Calculated properties

crystal  symmetry  theory  linear dichroism of the O K edge [Mb]  depth of the O K edge's first peak under the conduction band by the Bethe-Salpeter equation [eV]
calcite-type AlBO3  R-3c  BSE on r2SCAN  2.73  2.7
F7 O1 P1  C2/m, no. 12  BSE on r2SCAN  23.98  9.0
Bi2NOF11  P1  BSE on r2SCAN  15.10  6.8
MgAl3NOF12  Cm  BSE on r2SCAN  15.00  8.1
Al1 F6 Mg1 N1 O1  Ima2, no. 46  BSE on r2SCAN  13.72  7.6
F6 N1 O1 Sb1  P-1, no. 2  BSE on r2SCAN  15.13  8.0
Cs1 F8 O1 P1  P-1, no. 2  BSE on r2SCAN  24.12  8.8
nitrosonium hexafluorophosphate  Pc, no. 7  BSE on r2SCAN  10.41  8.0
WOF6  Cm  BSE on r2SCAN  11.76  5.1
Bi1 K1 O2  C2/c, no. 15  BSE on r2SCAN  1.44  0.0
O8 Sn1 Ti3  Immm, no. 71  BSE on r2SCAN  2.42  0.4
ScRuNOF6  Imm2  BSE on r2SCAN  8.50  5.2
F10 Ga4 O2  C2/m, no. 12  BSE on r2SCAN  15.03  5.0
RuO4  C2/c  BSE on r2SCAN  5.04  3.8
calcite-type GaBO3  R-3c  BSE on r2SCAN  2.86  0.2
Cu(CO)(N2)(BF4)  Cm  BSE on r2SCAN  11.29  6.4